Computed values

wurtzite AlN (P63mc), Re on Al's site, net spin 5 μB at charge -1 and 4 μB at charge -2, in a metastable form at charge -2 by r2SCAN meta-GGA (remark: the carrier changes its orbital on the way; such barriers missed their lab check, and real ones can be far lower) -> classical barrier for electron capture at charge state -1 (configuration-coordinate diagram) 0.05 eV, Marcus barrier height for electron trapping at the defect with charge -1 0.05 eV
4H-silicon carbide, P–Sc defect pair (P(C)–Sc(Si)), on the quasi-cubic site of C and the quasi-cubic site of Si, net spin 1 μB at charge +1 and 0 μB at charge 0 by HSE06 hybrid DFT (remark: such barriers missed their lab check, and real ones can be far lower) -> classical hole-capture energy barrier from the crossing of the configuration-coordinate curves, initial charge 0 0.00 eV, hole capture barrier from Marcus theory (initial charge state 0) 0.00 eV
diamond cubic silicon (Fd-3m), Ga–In defect pair (Ga(Si)–In(Si)), net spin 1 μB at charge -1 and 0 μB at charge -2 by r2SCAN meta-GGA (remark: the pair isn't bound at some charges; one charge would lose its carrier to a band; such barriers missed their lab check, and real ones can be far lower) -> classical barrier for electron capture at charge state -1 (configuration-coordinate diagram) 0.10 eV, Marcus barrier height for electron trapping at the defect with charge -1 0.10 eV, hole capture barrier from Marcus theory (initial charge state -2) 0.89 eV
hexagonal lanthana (P-3m1), Sb incorporated on the La sublattice (Sb(La)), net spin 1 μB at charge -1 and 0 μB at charge -2, in a metastable form at charge -1 by HISS (remark: one charge is never the lowest (negative U); such barriers missed their lab check, and real ones can be far lower) -> classical barrier for electron capture at charge state -1 (configuration-coordinate diagram) 0.19 eV, Marcus barrier height for electron trapping at the defect with charge -1 0.24 eV
cubic Y2O3 (Ia-3), interstitial H, net spin 0 μB at charge +1 and 1 μB at charge 0 by DD-r²SCAN (remark: one charge is never the lowest (negative U); from an extrapolated curve; such barriers missed their lab check, and real ones can be far lower) -> classical barrier for electron capture at charge state +1 (configuration-coordinate diagram) 0.02 eV, Marcus barrier height for electron trapping at the defect with charge +1 0.02 eV
beta-Ga2O3 (C2/m), C on O's site next to interstitial H, on the O site with 3 Ga neighbours at a mean 1.91 Å, net spin 0 μB at charge +3 and 1 μB at charge +2, in a metastable form at charge +3 by HISS (remark: it has rearranged away from the named sites; one charge is never the lowest (negative U); from an extrapolated curve; such barriers missed their lab check, and real ones can be far lower) -> classical barrier for electron capture at charge state +3 (configuration-coordinate diagram) 0.34 eV
IGZO (InGaZnO4) (P2/m), Si–vacancy defect pair (Si(Ga)–V(Ga)), with its cations ordered, net spin 1 μB at charge -1 and 0 μB at charge -2, in a metastable form at charge -1 by HISS (remark: one charge is never the lowest (negative U); from an extrapolated curve; such barriers missed their lab check, and real ones can be far lower) -> classical hole-capture energy barrier from the crossing of the configuration-coordinate curves, initial charge -2 0.21 eV
HfZrO4 (Pc), vacancy of O next to a vacancy of O, on the O site with 2 Hf + 1 Zr neighbours at a mean 2.11 Å and the O site with 2 Hf + 2 Zr neighbours at a mean 2.19 Å, net spin 0 μB at charge -2 and 1 μB at charge -3 by DD-r²SCAN (remark: one charge is never the lowest (negative U); the carrier changes its orbital on the way; from an extrapolated curve; such barriers missed their lab check, and real ones can be far lower) -> classical barrier for electron capture at charge state -2 (configuration-coordinate diagram) 0.01 eV
wurtzite gallium nitride (P63mc), vacancy–F defect pair (V(Ga)–F(i)), net spin 0 μB at charge -2 and 1 μB at charge -3 by r2SCAN meta-GGA (remark: a lower electronic state was found; one charge is never the lowest (negative U); one vibration describes it poorly; such barriers missed their lab check, and real ones can be far lower) -> classical barrier for electron capture at charge state -2 (configuration-coordinate diagram) 0.76 eV
alpha-quartz silica, P–P defect pair (P(Si)–P(Si)), net spin 0 μB at charge +2 and 1 μB at charge +1 by DD-r²SCAN (remark: one charge is never the lowest (negative U); the pair isn't bound at some charges; one vibration describes it poorly; from an extrapolated curve; such barriers missed their lab check, and real ones can be far lower) -> classical barrier for electron capture at charge state +2 (configuration-coordinate diagram) 0.00 eV, Marcus barrier height for electron trapping at the defect with charge +2 0.00 eV, hole capture barrier from Marcus theory (initial charge state +1) 0.31 eV
α-aluminum oxide, oxygen divacancy (V(O)–V(O)), net spin 1 μB at charge -1 and 0 μB at charge -2 by r2SCAN meta-GGA (remark: such barriers missed their lab check, and real ones can be far lower) -> classical barrier for electron capture at charge state -1 (configuration-coordinate diagram) 0.13 eV, Marcus barrier height for electron trapping at the defect with charge -1 0.13 eV
β-silicon nitride, C–Hf defect pair (C(Si)–Hf(Si)), net spin 1 μB at charge +1 and 0 μB at charge 0, in a metastable form at charge +1 by DD-r²SCAN (remark: from an extrapolated curve; such barriers missed their lab check, and real ones can be far lower) -> classical hole-capture energy barrier from the crossing of the configuration-coordinate curves, initial charge 0 0.00 eV, hole capture barrier from Marcus theory (initial charge state 0) 0.01 eV